Calculated properties

crystal, space group, system, functional, remark, result
hafnium diboride, P6/mmm, "point defect Mn_Hf, rich limits from the elemental reference phases or the onset of spontaneous vacancy formation, neglecting secondary compound phases", RPBE on r2SCAN geometries, not checked against measurements; may not be converged with the cell's size, "solution energy (Hf-rich, Mn from bulk Mn) 2.97 eV; solution energy (B-rich, Mn from bulk Mn) 0.04 eV"
aqueous cleavage of the Ge-H bond of Ge(GeH3)3-H (a cluster model of germanium) by F⁻ with NH4⁺, -, "with 3 extra waters treated explicitly, 1 mol L⁻¹ preassembled etchant, direct pathway involving no adduct", ωB97M-V/SMD//B3LYP-D4, this method missed its lab check; the change with temperature is unreliable; ωB97M-V's barriers for Ge and SiGe are far above those from measured etch rates, "Gibbs energy barrier at 80 °C (largest rise from the reactants or any minimum reached first) 159.5 kJ/mol; log10 of the Eyring rate per bond in s⁻¹ (80 °C, 1 mol/L of preassociated etchant) -10.7"
clean Al(111), -, "ordered monolayer of the thiol C2H6S (R-SH → RS* + ½ H2, R = ethyl), Γ = 4.15 molecules nm⁻², 2/cell", rev-vdW-DF2, not checked against measurements; a thicker slab binds a little more weakly, "reaction energy per molecule (from the uncoated surface and the gas, negative if favourable) -1.27 eV; reaction energy per area (from the uncoated surface and the gas, negative if favourable) -5.3 eV/nm²"
interstitial H in the near-interface region of the Al₂O₃/Al₀.₂₅Ga₀.₇₅N(0001) system, -, "Al₂O₃ on N-face Al₀.₂₅Ga₀.₇₅N(0001̄), interface 2, 0.9 Å deep in the Al₀.₂₅Ga₀.₇₅N, 1 N neighbours for q = +1, 2 Al for q = -1", HISS, "one site in one model; a metastable level in HSE06; the H stays a proton, with its electrons on the stack's own atoms; its depth differs with its charge; the same calculation in HSE06 missed its lab check", transition level above valence band of Al0.25Ga0.75N (0/-1) 2.29 eV
otherwise bare InN(101̄0), -, "reaction C2H5* + H* → C2H6(g) (recombinative desorption) at two bonded surface atoms (In-C2H5 and N-H), 1.61 nm² surface cell", transition-state theory on r2SCAN+rVV10, this method missed its lab check on barriers, log10 of the rate constant of crossing the barrier in s⁻¹ (400 °C) -3.7; log10 of the rate constant of crossing the barrier in s⁻¹ (550 °C) -0.6; log10 of the rate constant of crossing the barrier in s⁻¹ (700 °C) 1.6
"hydroxylated monoclinic ZrO2(-111), with 2.3 terminal OH, 2.3 bridging OH and 2.3 H2O per nm²", -, "etch step *Zr + *OH + HCl(g) + H2O(g) → *Zr-Cl + H2O(g) + H2O(g) (HCl turning OH into H2O, with H2O as the proton's relay), 1.33 nm² cell", r2SCAN+rVV10, not checked against measurements; no saddle was found; the barrier from the intact adsorbed state is unknown, "activation barrier (from the start of the path) 0.00 eV; overall barrier (largest rise from any state to a later one, desorption included) 1.65 eV"
bare monoclinic HfO2(001), -, "N atom (in C3H10NSi; bonded to H and Si, and to 2 Hf of the surface) of reacted SiMe3(NHSiMe3) (split into C3H10NSi (on Hf) and C3H9Si (on O)), coverage 0.95 per nm²", HSE06 ΔSCF on r2SCAN+rVV10 geometries, "its lab check passed, but had no case like this; the surface is metastable, as it has a lower form; other products may be lower", "core-level N 1s binding energy (from the vacuum level of the adsorbate-free surface, calibrated to one measured line) 402.81 eV"
low-density amorphous InGaZnO₄ (5.53 g/cm³) with one O atom replaced by F, -, "first shell of the O site before the defect is introduced: Ga at 1.90 Å, In at 2.25, 2.25 and 2.32 Å", r2SCAN, a learned potential made the glass; not checked against measurements; one site in one model, "Fermi level, counted upwards from the conduction band minimum, at which the ion takes two electrons and parts into a neutral O vacancy and a distant ion (charge +1) -0.05 eV"
amorphous gallium-zinc oxide (1:1 Ga:Zn), -, "Ga atom (bonded to 4 O; 3.26 Å from the defect) at an O vacancy (charge +2; the missing O was bonded to 2 Ga and 1 Zn; nearest metals Zn at 1.6 Å, Ga at 2.2 Å, Ga at 2.6 Å, Zn at 3.2 Å and Ga at 3.3 Å)", r2SCAN, such values missed their lab check; a learned potential made the glass; includes a lasting rearrangement of the glass, quadrupole coupling C_Q of ⁷¹Ga 22.6 MHz; field-gradient asymmetry η 0.28
4H-silicon carbide, P6₃mc, "Cᵢ-Mg_Si complex, 4H polytype, charge +1, spin 1/2, on the quasi-cubic site of Si, about Cs symmetry, nucleus: C with 4 Si at 1.88 to 1.89 Å, 4.14 Å from the atom with the most spin", HSE06, -, principal ¹³C hyperfine value (smallest in size) 16.6 MHz; principal ¹³C hyperfine value (middle in size) 16.9 MHz; principal ¹³C hyperfine value (largest in size) 26.8 MHz; core-polarization part of the isotropic ¹³C hyperfine coupling -3.25 MHz
pristine (11̄02) facet of α-Al₂O₃, -, "etch step *OH + *OH → *O + H2O(g) (H2O forming from OH and a neighbouring OH; once the site has reacted with 2 HCl), 1.22 nm² surface cell", RPBE//r2SCAN+rVV10, not checked against measurements; other bonds change too; the initial surface may have a lower form, "reaction energy (to the separated products, at the best site found) 2.10 eV"
"monoclinic Hf₀.₅Zr₀.₅O₂, space group P21/c, with Ti substituted on 12.5% of the cation sublattice", -, "polar-phase (001) in-plane lattice, ε∥ = 0%, this phase in its lowest-energy epitaxial orientation, single quasirandom Hf₁₄Zr₁₄Ti₄O₆₄ supercell", r2SCAN, not checked against measurements, energy relative to the polar Pca21 film -46.5 meV per formula unit
clean Mo(110), -, "ordered monolayer of the alcohol C8H18O (R-OH → RO* + ½ H2, R = octyl), Γ = 4.09 molecules nm⁻², 2/cell", rev-vdW-DF2, this kind of calculation missed its lab check; such changes were mostly too negative, change in work function on coating -1.98 eV
"AB-type thermal ALD of Ru on Ru(101̄1) (A = Ru(1,3-butadiene)(PhEt), B = O₂)", -, "doses: 10 Pa for 2 s then 100 Pa for 10 s, with 5 s purges, PhEt: ethylbenzene", a mean-field microkinetic model on rev-vdW-DF2 (worse than guessing on published processes), "this model missed its lab check; the precursor already loosens a ligand as it lands; the model has no sink for the precursor's carbon, so any that stays limits growth; saturation is unsure, as dense layers rebuild the surface; no growth of Ru, with solid RuO2 favoured; that may be false, as this functional puts deposition too far uphill", net Ru growth per cycle (100 °C) 0.00 atoms/nm²
H₂O on Me-amd-precovered Rh(111) (2.5 Me-amd/nm²), -, "1.57 nm² cell, Me-amd: N,N'-dimethylacetamidinate", RPBE//rev-vdW-DF2, the same calculation in rev-vdW-DF2 missed its lab check on clean surfaces, adsorption energy (negative if bound) -0.20 eV
Pd, Fm-3m, "I trapped at a vacancy, I next to 12 Pd, including the vacancy's formation, I taken from I2 gas", PBEsol on rescaled r2SCAN geometries, "not checked against measurements; run without spin, though r2SCAN would give the crystal moments", solution energy (without zero-point energy) 0.17 eV; solution energy (with zero-point energy from r2SCAN) 0.18 eV
reaction Ir(EtCp)(chd)* → Ir(cyclo[C(CHCH3)CHCHCHCH])(chd)* + H* on Ir(211) precovered with 7.7 NH per nm², -, "1.82 nm² cell, chd: 1,3-cyclohexadiene", harmonic transition-state theory on optB88-vdW//rev-vdW-DF2, "the same calculation in rev-vdW-DF2 missed its lab check on clean surfaces' barriers; may be too fast, as any rise to the separated fragments isn't counted", "log10 of the reaction probability per collision from the gas (300 °C, if the layer doesn't block it) -0.1"
lone N₂ molecule on free-standing graphene with a one-ring nanopore of six missing atoms, -, -, HSE06-D3(BJ) on r2SCAN+rVV10 geometries, r2SCAN+rVV10 missed its lab check on the few such cases measured; the molecule can also react with the sheet, "adsorption energy (in its physisorption well, negative if bound) -0.133 eV"
"aqueous conversion of [Pt(CH2N5)2(H2O)2] (square planar, singlet, ligand bound by 2 ring N) to [Pt(CH2N5)(CH3N5)(OH)(H2O)] (square planar, singlet, ligand bound by 2 ring N, protonated at ring N)", -, "balanced by liquid water; ligand, in any protonation state: 5-aminotetrazolate", PBE0-D3(BJ)/SMD//B3LYP-D4 with no outer waters, not checked against measurements, standard Gibbs energy change at 25 °C -4.7 kJ/mol
zirconium nitride, Fm3̄m, (111) equi-biaxial tensile straining with free Poisson relaxation perpendicular to the plane, RPBE, -, mean in-plane true stress (at 0.8% biaxial strain) 3.29 GPa; mean in-plane true stress (at 2% biaxial strain) 7.99 GPa; mean in-plane true stress (at 4% biaxial strain) 15.4 GPa; mean in-plane true stress (at 6% biaxial strain) 22.1 GPa; mean in-plane true stress (at 8% biaxial strain) 27.8 GPa; mean in-plane true stress (at 10% biaxial strain) 32.6 GPa
clean C54-TiSi₂(001) slab, -, "surface Si atom (bonded to Si and 4 Ti, and to Sn of the adsorbate; level with the adsorbate-free surface's top heavy atom; one of 2 alike) beside reacted SnCl4 (split into Cl2Sn (on Si and Ti) and 2 × Cl (on Ti)), areal coverage of 0.64 per square nanometer", r2SCAN ΔSCF on r2SCAN+rVV10 geometries, "its lab check passed, but had no case like this; the thin slab distorts; the surface is metastable, as it has a lower form; other products may be lower", "core-level Si 2p3/2 binding energy (from the Fermi level, calibrated to one measured line) 99.20 eV; core-level Si 2p3/2 binding-energy shift (relative to the substrate's own line) 0.23 eV; initial-state part of the Si 2p3/2 shift (relative to the substrate's own line) 0.35 eV; final-state (screening) part of the Si 2p3/2 shift (relative to the substrate's own line) -0.12 eV"
amorphous In-Ga oxide (In:Ga = 1:5), -, "Ga atom (neighbours O at 1.86, 1.89 and 1.92 Å; H at 1.56 Å; nearest metal In at 3.12 Å; 1.56 Å from the defect) at an O vacancy holding one H (charge +1; as H on metal; the missing O was bonded to 1 In and 2 Ga; nearest metals Ga at 1.8 Å, In at 2.3 Å, Ga at 3.0 Å, Ga at 3.6 Å and Ga at 3.7 Å)", LAK on r2SCAN geometries, such values missed their lab check; a learned potential made the glass; includes a lasting rearrangement of the glass, quadrupole coupling C_Q of ⁷¹Ga -25.2 MHz; field-gradient asymmetry η 0.78
amorphous phase of In-Ga-Zn-O with 2:3:1 cation stoichiometry, -, "Ga atom (neighbours O at 1.87, 1.87 and 1.99 Å; nearest metal Ga at 2.82 Å; 1.98 Å from the defect) with the most spin in its sphere at an O vacancy holding one H (charge 0; as H on metal; the missing O was bonded to 2 In and 2 Ga; nearest metals Ga at 2.0 Å, Ga at 2.0 Å, In at 2.5 Å, In at 2.5 Å and In at 3.5 Å)", LAK on r2SCAN geometries, not checked against measurements; a learned potential made the glass; the isotropic part lacks core polarization; this form is never the stable one in HSE06, isotropic ⁶⁹Ga hyperfine coupling 3380 MHz; principal ⁶⁹Ga hyperfine value (smallest in size) 3296 MHz; principal ⁶⁹Ga hyperfine value (middle in size) 3298 MHz; principal ⁶⁹Ga hyperfine value (largest in size) 3546 MHz
"intermediate in the aqueous oxidation of the Si-Ge bond of Si(OH)-Ge at a corner of a ten-atom cage cut from silicon and capped with H, as on a (111) face, with Si elsewhere (a cluster model of SiGe) by peracetic acid", -, "3 further explicit waters, etchant at 1 mol/L, multistep oxidation; at this point: adduct", B3LYP-D4/C-PCM, -, Si-Ge distance (bond to the leaving group) 2.570 Å
beta-Ga2O3, C2/m, "vacancy of Ga next to interstitial H, on the Ga site with 4 O neighbours at a mean 1.84 Å, net spin 1 μB at charge +1 and 2 μB at charge 0, in a metastable form at charge +1", r2SCAN, may be a broken-symmetry spin state; one charge is never the lowest (negative U); the spin is unsure; such energies were too low in their lab check, vertical emission energy if radiative (electron capture at charge +1) 1.97 eV
R3m-phase InGaZnO₄ doped on the In site at Ce/(Ce + In) = 11.1 at.% (1.4×10²¹ Ce atoms/cm³), -, "crystalline, Ga and Zn in distinct layers, ordered neutral dopants, lattice constants fixed at pristine r2SCAN values, SOC neglected", r2SCAN, "not checked against measurements; dopant states pin the Fermi level, so the carrier count is an estimate", share of the conduction band edge on Ce 0.4 %; spin splitting of the conduction band edge (minority minus majority) 0.002 eV
low quartz (silica), -, "Kᵢ-C_O complex, charge +1, spin 1, about C1 symmetry, nucleus: C with 2 Si at 1.82 Å and 1 K at 2.75 Å, part of the defect and with the most spin", r2SCAN on HSE06 geometries, -, net spin on the atom (in its Voronoi cell) 1.683 electrons
protonolysis reaction RuClF₄(g) + HCl(g) → RuCl₂F₃(g) + HF(g), -, -, transition-state theory with Eckart tunneling on ωB97M-V//ωB97X-D3(BJ), "this method missed its lab check on rates; overstated, as the saddle lies below the reactants", "log10 of the reaction probability per collision (100 °C, high-pressure limit) -0.4; log10 of the reaction probability per collision (200 °C, high-pressure limit) -1.1; log10 of the reaction probability per collision (300 °C, high-pressure limit) -1.6; log10 of the reaction probability per collision (400 °C, high-pressure limit) -1.9"
Si dangling bond back-bonded to three Si atoms near the HfO₂/Si(001) interface, -, "0.7 Å into the Si from interface 2, the lower (001) face of Si against HfO2, total charge 0, reaction: Si-Cl + H2O → Si-OH + HCl", r2SCAN, "one path at one site in one model; an end point may not be fully relaxed; the climb out of an intermediate well exceeds this barrier; more than one step, with one saddle converged; not checked against measurements", forward barrier 0.90 eV
amorphous phase of In-Ga-Zn-O with 1:3:6 cation stoichiometry, -, "O atom (bonded to 1 Ga and 3 Zn; 3.63 Å from the defect) at interstitial H (charge -1; as H on metal; nearest metals Zn at 1.6 Å, Zn at 1.7 Å, Zn at 2.9 Å, Zn at 3.1 Å and Zn at 3.2 Å)", r2SCAN, "not checked against measurements; a learned potential made the glass; usually not the lowest form at this charge; includes a lasting rearrangement of the glass; without the cell's charged background, about 0.2 eV higher per unit of positive charge; with the core hole its sign may differ", initial-state O 1s binding-energy shift (relative to its element's mean in the defect-free film) 0.02 eV; initial-state O 1s binding-energy shift (relative to the same atom without the defect) 0.03 eV
hydrogen-passivated Ge(100)-2×1 surface with a single H on every dimer atom, -, "C atom (in C6H14N; bonded to 3 H and C; one of 4 alike) of the adsorbed product of the step Ge-H* + SiH3(NiPr2) → Ge-NiPr2* + SiH4, areal coverage of 0.78 per square nanometer", r2SCAN on r2SCAN+rVV10 geometries, the product may have lower forms, "Bader charge of C (ground state) -0.02 e; Bader charge of C (with the core hole, counting its charge) -1.10 e; adsorbate's gain of Bader electrons with the core hole (which overstates the charge transfer) 0.16"
clean W(100), -, "one impact of a neutral 8 eV He atom, 0 K slab, normal-incidence trajectory whose line lies 1.87 Å from one W at the top and 0.60 Å from another W 1.5 Å under the top", RPBE molecular dynamics, "not checked against measurements; the slab relaxed to another structure in this functional; one trajectory, not a mean", "greatest depth of the He (below the host's highest atom, negative above it) 0.28 Å; greatest recoil energy of any of the slab's atoms 0.45 eV"